Calculated properties

| Formula | Symmetry | Method | Result |
|---|---|---|---|
| AgScO₂ | No. 194 | r²SCAN | average self-force constant of Ag 129 N/m; average self-force constant of Sc 238 N/m; average self-force constant of O 192 N/m |
| PbCu₃V₂O₈Cl₂ | No. 72 | r²SCAN | average self-force constant of Pb 66 N/m; average self-force constant of Cu 186 N/m; average self-force constant of V 733 N/m; average self-force constant of O 241 N/m; average self-force constant of Cl 42 N/m |
| Mn₂SnO₄ | No. 74 | r2SCAN+U | average self-force constant of Mn 149 N/m; average self-force constant of Sn 412 N/m; average self-force constant of O 184 N/m |
| D019 MoCo3 | P63/mmc | r²SCAN | average self-force constant of Mo 204 N/m; average self-force constant of Co 175 N/m |
| BaHf4(PO4)6 | R-3 | r²SCAN | average self-force constant of Ba 87 N/m; average self-force constant of Hf 419 N/m; average self-force constant of P 1029 N/m; average self-force constant of O 358 N/m |
| SrCaAgBi | No. 216 | r2SCAN+rVV10 | average self-force constant of Sr 62 N/m; average self-force constant of Ca 45 N/m; average self-force constant of Ag 18 N/m; average self-force constant of Bi 64 N/m |
| KFe(CO)₃(CN)₃ | No. 148 | r2SCAN+rVV10 | average self-force constant of K 47 N/m; average self-force constant of Fe 700 N/m; average self-force constant of C 757 N/m; average self-force constant of O 625 N/m; average self-force constant of N 637 N/m |
| CsSc(SeO3)2 | Pnma | r²SCAN | average self-force constant of Cs 31 N/m; average self-force constant of Sc 233 N/m; average self-force constant of Se 568 N/m; average self-force constant of O 224 N/m |
| AuF₃ | No. 167 | r²SCAN | average self-force constant of Au 391 N/m; average self-force constant of F 81 N/m |
| LaFeAsO | P4/nmm | r²SCAN | average self-force constant of La 177 N/m; average self-force constant of Fe 124 N/m; average self-force constant of As 132 N/m; average self-force constant of O 136 N/m |
| CuAlGeS4 | I-4 | r²SCAN | average self-force constant of Cu 63 N/m; average self-force constant of Al 203 N/m; average self-force constant of Ge 248 N/m; average self-force constant of S 160 N/m |
| MnFe3Al4 | P4/mmm | r²SCAN | average self-force constant of Mn 159 N/m; average self-force constant of Fe 135 N/m; average self-force constant of Al 151 N/m |
| Sr₄Bi₆O₁₉ | No. 197 | r²SCAN | average self-force constant of Sr 77 N/m; average self-force constant of Bi 464 N/m; average self-force constant of O 171 N/m |
| CuIn₃P₂S₂ | No. 115 | r²SCAN | average self-force constant of Cu 44 N/m; average self-force constant of In 145 N/m; average self-force constant of P 173 N/m; average self-force constant of S 128 N/m |
| hexagonal LaCl3 | P63/m | r2SCAN+rVV10 | average self-force constant of La 126 N/m; average self-force constant of Cl 69 N/m |
| BaPr₂MnS₅ | No. 140 | r²SCAN | average self-force constant of Ba 44 N/m; average self-force constant of Pr 115 N/m; average self-force constant of Mn 140 N/m; average self-force constant of S 98 N/m |
| InNbO₃ | No. 148 | r2SCAN+rVV10 | average self-force constant of In 44 N/m; average self-force constant of Nb 479 N/m; average self-force constant of O 200 N/m |
| NiFeSe4 | P21/c | r²SCAN | average self-force constant of Ni 104 N/m; average self-force constant of Fe 201 N/m; average self-force constant of Se 161 N/m |
| Sr6CaZr(BO3)6 | R-3 | r²SCAN | average self-force constant of Sr 110 N/m; average self-force constant of Ca 136 N/m; average self-force constant of Zr 416 N/m; average self-force constant of B 616 N/m; average self-force constant of O 300 N/m |
| CuAuSe₂S₂ | No. 11 | r²SCAN | average self-force constant of Cu 64 N/m; average self-force constant of Au 197 N/m; average self-force constant of Se 143 N/m; average self-force constant of S 139 N/m |
| TlCu(SeO₄)(OH) | No. 11 | r2SCAN+rVV10 | average self-force constant of Tl 34 N/m; average self-force constant of Cu 220 N/m; average self-force constant of H 272 N/m; average self-force constant of Se 883 N/m; average self-force constant of O 277 N/m |
| Ta2Pt3S8 | Pbam | r²SCAN | average self-force constant of Pt 268 N/m; average self-force constant of Ta 316 N/m; average self-force constant of S 184 N/m |
| InS | R3m | r2SCAN+rVV10 | average self-force constant of In 67 N/m; average self-force constant of S 87 N/m |
| CuGeF₆ | No. 2 | r²SCAN | average self-force constant of Cu 215 N/m; average self-force constant of Ge 575 N/m; average self-force constant of F 161 N/m |
| alpha-MnSO₄ | - | r2SCAN+U | average self-force constant of Mn 126 N/m; average self-force constant of S 1236 N/m; average self-force constant of O 362 N/m |
| Rb₂CuBr₃ | No. 62 | r2SCAN+rVV10 | average self-force constant of Rb 33 N/m; average self-force constant of Cu 39 N/m; average self-force constant of Br 49 N/m |
| SrBON | No. 14 | r²SCAN | average self-force constant of Sr 125 N/m; average self-force constant of B 549 N/m; average self-force constant of O 262 N/m; average self-force constant of N 425 N/m |
| langasite-type La₃Ga₅ZrO₁₄ | - | r²SCAN | average self-force constant of La 169 N/m; average self-force constant of Ga 364 N/m; average self-force constant of Zr 377 N/m; average self-force constant of O 212 N/m |
| Ba₂Bi₂O₅ | No. 14 | r²SCAN | average self-force constant of Ba 94 N/m; average self-force constant of Bi 269 N/m; average self-force constant of O 122 N/m |
| Bi2MgPtO6 | P21/c | r²SCAN | average self-force constant of Bi 174 N/m; average self-force constant of Mg 142 N/m; average self-force constant of Pt 677 N/m; average self-force constant of O 178 N/m |
| NbMnSi | No. 189 | r²SCAN | average self-force constant of Nb 205 N/m; average self-force constant of Mn 177 N/m; average self-force constant of Si 214 N/m |
| Fe₂O₂(TeO₃) | No. 14 | r2SCAN+U | average self-force constant of Fe 238 N/m; average self-force constant of Te 435 N/m; average self-force constant of O 202 N/m |